Simulation summary

Compound & Symmetry & Functional & Remark & CBM effective mass [m0] \\
\hline
RbHgBiCl6 & P312 & PBEsol+D3(BJ) & - & 1.07 \\
HfZr$_2$S$_4$Se$_2$ & P$\bar{3}$m1 & r²SCAN+D3(BJ) & - & 0.60 \\
NiNb$_2$O$_6$ & C2/m & vdW-DF & doubtful & 4.63 \\
NaKPdC$_2$ & P3m1 & mBJ & - & 0.40 \\
CsNaHgSe$_2$ & I$\bar{4}$m2 & vdW-DF-C09 & - & 0.12 \\
ordered LiBS$_{0.5}$TeSe$_{0.5}$ & C2 & GGA-PBEsol & - & 0.41 \\
K2AlInTe4 & I-42m & r²SCAN+D3(BJ)-ATM & - & 0.35 \\
ScAlTe3 & P21/m & LDA & - & 0.71 \\
Sb$_3$O$_4$I & P4/mmm & optB88-vdW & - & 0.20 \\
Mg3BN3 & P4/mmm & r²SCAN & - & 0.30 \\
Al4Ga4P3As4Sb & Pm & r²SCAN & - & 0.18 \\
Be6TeO5 & P31m & r²SCAN & - & 0.69 \\
H$_2$Pb$_2$SOI$_2$ & Cm & optB86b-vdW & - & 0.35 \\
NaC$_2$O$_2$ & C2/m & GGA-PBEsol & - & 2.59 \\
ordered Sr$_{0.5}$Ca$_{1.5}$GeO$_4$ & Pm & PBEsol+D3(BJ) & - & 0.38 \\
MgHgS2 & Pmn21 & r²SCAN & - & 0.20 \\
Cs$_4$AuIBrCl & P2/m & mBEEF & - & 0.74 \\
SnGeSi$_4$ & Cm & r²SCAN & doubtful & 0.26 \\
Pb$_3$Sn$_2$Se$_2$Te$_3$ & R3m & optB88-vdW & doubtful: the gap is so narrow that the bands may be inverted & 0.11 \\
Cs2ThI4Br2 & C2/m & GGA-PBEsol & doubtful & 1.37 \\
ordered Sn$_{0.5}$Si$_{0.5}$Ge$_2$N$_4$ & Pm & GGA-PBEsol & - & 0.27 \\
Cd$_6$ZnTe$_7$ & R3m & r²SCAN & - & 0.10 \\
K$_2$LiInCl$_6$ & P$\bar{3}$m1 & r²SCAN & - & 0.63 \\
ordered K$_{0.5}$Rb$_{0.5}$CaAs$_{0.5}$Sb$_{0.5}$ & P4mm & LDA & - & 0.21 \\
K$_2$GeSeTe & P2$_1$/m & LDA & - & 0.28 \\
MgCu$_2$Se$_2$ & P$\bar{3}$m1 & GGA-PBEsol & - & 0.07 \\
HfNb$_3$O$_6$ & R$\bar{3}$ & GGA-PBEsol & - & 2.40 \\
CaMg3Te4 & P-43m & GGA-PBEsol & - & 0.19 \\
Lu2CrO6 & I-42m & r²SCAN & - & 1.53 \\
ScInAlN$_3$ & P3m1 & LDA & - & 0.52 \\
ordered Cs$_{0.75}$Rb$_{0.25}$Br$_{0.75}$I$_{0.25}$ & Amm2 & r²SCAN+D3(BJ)-ATM & - & 0.38 \\
ordered CsK$_{1.5}$Na$_{0.5}$H$_2$F & C2 & mTASK & - & 0.82 \\